Simulation summary

CrGa2AlO6 (space group R3), Sn substituting for Cr, 1 in 4 by GGA-PBEsol (remark: doubtful: the moment doesn't fit the electron count, so bands are partly filled on this k-mesh) => net magnetic moment of the simulation cell (spin only) 9.482 μ_B, largest local magnetic moment (spin contribution) 2.613 μ_B
LiInS2 (lithium indium sulfide) (space group Pna2_1, orthorhombic), neutral Li antisite on the In site (LiIn), 32-atom cell by optB88-vdW (remark: doubtful: the moment doesn't fit the electron count, so bands are partly filled on this k-mesh) => net magnetic moment of the simulation cell (spin only) 1.849 μ_B, largest local magnetic moment (spin contribution) 0.275 μ_B
NiTa2O6 (nickel tantalate) (space group P4_2/mnm, tetragonal), Sn incorporated on the Ta sublattice (SnTa), 1 in 8 by AM05+U => net magnetic moment of the simulation cell (spin only) 7.007 μ_B, largest local magnetic moment (spin contribution) 1.795 μ_B
In5CuSe8 (space group C2, monoclinic), neutral In vacancy (VIn) (site 2 of 4), 28-atom cell by MGGAC (remark: doubtful: the moment doesn't fit the electron count, so bands are partly filled on this k-mesh) => net magnetic moment of the simulation cell (spin only) 1.164 μ_B, largest local magnetic moment (spin contribution) 0.289 μ_B
LaAlSe3 (space group C2/m), As substituting for Se (next to 2 Al), 1 in 18 by r²SCAN => net magnetic moment of the simulation cell (spin only) 1 μ_B, largest local magnetic moment (spin contribution) 0.311 μ_B
Cr2ZnTe4 (space group Fd-3m, cubic), neutral Zn vacancy (VZn), 28-atom cell by HISS => net magnetic moment of the simulation cell (spin only) 22.75 μ_B, largest local magnetic moment (spin contribution) 3.493 μ_B
SnHgNa2Se4 (space group I-4, tetragonal), Ag incorporated on the Hg sublattice (AgHg), 1 in 4 by PBEsol+D3 => net magnetic moment of the simulation cell (spin only) 1 μ_B, largest local magnetic moment (spin contribution) 0.195 μ_B
CdI2-type silicon(IV) sulfide (space group P-3m1, trigonal), Cu incorporated on the Si sublattice (CuSi), 1 in 9 by rev-vdW-DF2 (remark: doubtful) => net magnetic moment of the simulation cell (spin only) 0.090 μ_B, largest local magnetic moment (spin contribution) 0.023 μ_B
CoCaF5 (space group C2/c, monoclinic), Sr incorporated on the Ca sublattice (SrCa), 1 in 4 by r²SCAN (remark: not the ground state) => net magnetic moment of the simulation cell (spin only) 16 μ_B, largest local magnetic moment (spin contribution) 3.181 μ_B
MgCN2 (magnesium carbodiimide) (space group R-3m, rhombohedral), Ni incorporated on the Mg sublattice (NiMg), 1 in 16 by PBEsol+SOC => net magnetic moment of the simulation cell (spin only) 1.997 μ_B, largest local magnetic moment (spin contribution) 1.421 μ_B, maximum absolute m_orb over all atomic sites 0.141 μ_B
InKSbH (space group R3m, rhombohedral), neutral Sb vacancy (VSb), 52-atom cell by GGA-PBEsol (remark: doubtful) => net magnetic moment of the simulation cell (spin only) 0.480 μ_B, largest local magnetic moment (spin contribution) 0.009 μ_B
Ca2MnBr6, Te substituting for Br (next to 2 Ca and 1 Mn) in a sheet, 1 in 18 by PBEsol+U => net magnetic moment of the simulation cell (spin only) 14 μ_B, largest local magnetic moment (spin contribution) 4.623 μ_B